Simulation summary

With PBE, we obtain for tetragonal Ga4AsPSb2 in P-4m2 ([110]–[001] shear strain: +2.25%) an E_strain of 1.677 meV per atom and a shear stress τ of 0.923 GPa.
With LDA, we obtain for trigonal Mo4SSeTe6 in P3m1 (under biaxial strain of +1.6% in the (0001) plane) an E_strain of 5.779 meV per atom and a mean in-plane stress σ∥ (positive = tensile) of 2.757 GPa.
Calculations on monoclinic ordered CoGe0.5Si0.5 in P21 (uniaxial strain ε = +1% along [010]) with PBE yield an E_strain of 0.748 meV per atom and a stress along the uniaxial loading direction (positive for tension) of 2.076 GPa.
Calculations on trigonal TaNbC in P3m1 (uniaxial strain ε = +2.4% along [1-100]) with PET-OMAD-S (machine-learned potential) yield an E_strain of 6.430 meV per atom and a stress along the uniaxial loading direction (positive for tension) of 6.192 GPa.
With SevenNet-0 (machine-learned potential), we obtain for orthorhombic MnPtNi2 in Pmm2 (under biaxial strain of -2% in the (001) plane) an E_strain of 6.386 meV per atom and a mean in-plane stress σ∥ (positive = tensile) of -4.261 GPa.
Calculations on trigonal Fe2PdMn in P3m1 (biaxially strained by +2% in the (0001) plane, cell otherwise fixed) with SevenNet-l3i5 (machine-learned potential) (remark: not the ground state) yield an E_strain of 8.533 meV per atom and a mean in-plane stress σ∥ (positive = tensile) of -0.015 GPa.
With SevenNet-0 (machine-learned potential), we obtain for alpha-WP2 (under biaxial strain of -0.5% in the (010) plane) an E_strain of 0.576 meV per atom and a mean in-plane stress σ∥ (positive = tensile) of -1.202 GPa.
With PBE+D3, we obtain for rock-salt SrS in Fm-3m (+1.2% biaxial strain in the (110) plane) an E_strain of 2.461 meV per atom and a mean in-plane stress σ∥ (positive = tensile) of 1.169 GPa.
Calculations on trigonal BaCaSb4O12 in P-31m (biaxially strained by +1.6% in the (0001) plane, cell otherwise fixed) with PBEsol yield an E_strain of 6.999 meV per atom and a mean in-plane stress σ∥ (positive = tensile) of 4.972 GPa.
Calculations on monoclinic In4Ga3AlN8 in Pm ([001]–[010] shear strain: +3%) with PET-OMat-S+D3(BJ) (machine-learned potential) yield an E_strain of 2.476 meV per atom and a shear stress τ of 1.936 GPa.
With PET-MAD-S 1.6 (machine-learned potential), we obtain for SiGe in R-3m (+1% biaxial strain in the (0001) plane, other dimensions held) an E_strain of 2.557 meV per atom and a mean in-plane stress σ∥ (positive = tensile) of 1.872 GPa.
Calculations on InPS4 in I-4 (+2% uniaxial strain along [100]) with MACE-MPA-0 (machine-learned potential) yield an E_strain of 0.666 meV per atom and a stress along the uniaxial loading direction (positive for tension) of 0.409 GPa.
Calculations on rhombohedral Mg2SnSiO6 in R3 (uniaxial strain ε = +1.2% along [0001]) with PBE yield an E_strain of 1.034 meV per atom and a stress along the uniaxial loading direction (positive for tension) of 2.771 GPa.
With SevenNet-0 (machine-learned potential), we obtain for Ta2O5 in Cmmm (+3% uniaxial strain along [100]) an E_strain of 9.064 meV per atom and a stress along the uniaxial loading direction (positive for tension) of 6.903 GPa.
With PET-OMAD-S (machine-learned potential), we obtain for a sheet of WReO6 (strained +1% along both in-plane axes) an E_strain of 3.626 meV per atom and an average in-plane stress (tensile positive) of 3.280 N/m.
With PBE+D3(BJ), we obtain for a sheet of ordered Bi2S1.5Te1.5 (strained +0.8% along both in-plane axes) an E_strain of 1.035 meV per atom and an average in-plane stress (tensile positive) of 0.653 N/m.